DFT results

* NbSnO4 [#65]: SevenNet-0 (machine-learned potential) min. optical phonon freq. at Γ (imag. as negative) 107.5 1/cm
* GaAlN2 [#31]: SevenNet-l3i5 (machine-learned potential) min. optical phonon freq. at Γ (imag. as negative) 157.2 1/cm
* Ca2BrI3 [P3m1]: BLYP+D3 min. optical phonon freq. at Γ (imag. as negative) 27.16 1/cm
* NaLiO2 [#194]: GGA-PBEsol min. optical phonon freq. at Γ (imag. as negative) 72.04 1/cm
* wurtzite indium(III) arsenide [#186]: PET-OMAD-S (machine-learned potential) min. optical phonon freq. at Γ (imag. as negative) 40.24 1/cm
* WMoTe4 [#187]: rev-vdW-DF2 min. optical phonon freq. at Γ (imag. as negative) 24.11 1/cm
* Sn2CGe [#31]: MACE-MPA-0 (machine-learned potential) min. optical phonon freq. at Γ (imag. as negative) 59.70 1/cm
* wurtzite beryllium telluride [#186], biaxially strained by -3.6% in the (0001) plane: LDA min. optical phonon freq. at Γ (imag. as negative) 66.18 1/cm, average electronic part of the relative permittivity 7.748 [experiment: unstrained BeTe (zinc blende, F-43m): electronic permittivity = 7 (298 K, infrared reflection)]
* Au2In3Sb [#160]: PET-OMAD-S (machine-learned potential) min. optical phonon freq. at Γ (imag. as negative) 22.45 1/cm
* rhombohedral germanium monotelluride, [0001] axis strained uniaxially by +1.2%: PET-MAD-S 1.6 (machine-learned potential) min. optical phonon freq. at Γ (imag. as negative) 115.1 1/cm
* WNi [P4/mmm], +1.6% biaxial strain in the (001) plane: CHGNet 0.3.0 (machine-learned potential) min. optical phonon freq. at Γ (imag. as negative) 122.6 1/cm
* AuSnTeSe [#160]: GGA-PBE min. optical phonon freq. at Γ (imag. as negative) 70.87 1/cm
* LuIn3 [#221]: PET-OMat-S (machine-learned potential) min. optical phonon freq. at Γ (imag. as negative) 80.25 1/cm
* NaCuS [P4/nmm], +3% biaxial strain in the (001) plane, other dimensions held: GGA-PBEsol min. optical phonon freq. at Γ (imag. as negative) 66.34 1/cm
* Hf3Co3Ge2Si [#189]: PET-OMat-S (machine-learned potential) min. optical phonon freq. at Γ (imag. as negative) 53.25 1/cm
* Pb2SSe, sheet: r²SCAN min. optical phonon freq. at Γ (imag. as negative) 33.51 1/cm